Simulation summary

## C dangling bond (backed by three C, a C on a Si site of the top layer) with added OH near the interface of SiO2 on the polar faces of 4H-SiC (model 4), 4H-SiC(0001) Si-face/SiO2, interface no. 1, 1.1 Å on the semiconductor side
HISS results
remark: one site in one model; the site was built around H, so may be tight; a lower structure may be missing; not checked against measurements
passivation reaction energy (negative if exothermic) exchanging atoms with O2 molecules and H2 molecules (Fermi level at mid-gap of 4H-SiC): -3.48 eV
passivation reaction energy (negative if exothermic) from H2O, releasing 1/2 H2 (Fermi level at mid-gap of 4H-SiC): -0.72 eV

## Si dangling bond (backed by two O and one Ge) with added OH near the interface of SiO2 on Ge(001), at a depth of 1.1 Å in amorphous SiO2 from interface 2
HSE results
remark: one site in one model; the site was built around H, so may be tight; a lower structure may be missing; not checked against measurements
passivation reaction energy (negative if exothermic) exchanging atoms with O2 molecules and H2 molecules (Fermi level at mid-gap of Ge): -4.22 eV
passivation reaction energy (negative if exothermic) from H2O, releasing 1/2 H2 (Fermi level at mid-gap of Ge): -1.61 eV

## Si dangling bond (backed by three O) with added OH near the interface of SiO2 on Si(110), at a depth of 4.3 Å in amorphous SiO2 from interface 2
HISS results
remark: one site in one model; the site was built around H, so may be tight; a lower structure may be missing; not checked against measurements
passivation reaction energy (negative if exothermic) exchanging atoms with O2 molecules and H2 molecules (Fermi level at mid-gap of Si): -5.47 eV
passivation reaction energy (negative if exothermic) from H2O, releasing 1/2 H2 (Fermi level at mid-gap of Si): -2.72 eV

## Si dangling bond (backed by two Si and one Ge) with added OH near the interface of HfO2/SiO2 on Si0.75Ge0.25(001) strained to Si, 0.5 Å inside Si0.75Ge0.25 from interface 1, the top Si0.75Ge0.25 (001) surface capped by SiO2
HISS results
remark: one site in one model; the site was built around H, so may be tight; a lower structure may be missing; not checked against measurements
passivation reaction energy (negative if exothermic) exchanging atoms with O2 molecules and H2 molecules (Fermi level at mid-gap of Si0.75Ge0.25): -4.51 eV
passivation reaction energy (negative if exothermic) from H2O, releasing 1/2 H2 (Fermi level at mid-gap of Si0.75Ge0.25): -1.76 eV

## Si dangling bond (backed by three Si) with added OH near the interface of HfO2 on Si(001), d = 0.7 Å into Si, interface 2: lower Si(001)/HfO2
HSE results
remark: one site in one model; the site was built around H, so may be tight; a lower structure may be missing; the passivant also bonds to other atoms; a nearby site is lower; a lower state of another sort isn't counted; not checked against measurements
passivation reaction energy (negative if exothermic) exchanging atoms with O2 molecules and H2 molecules (Fermi level at mid-gap of Si): -4.61 eV
passivation reaction energy (negative if exothermic) from H2O, releasing 1/2 H2 (Fermi level at mid-gap of Si): -1.99 eV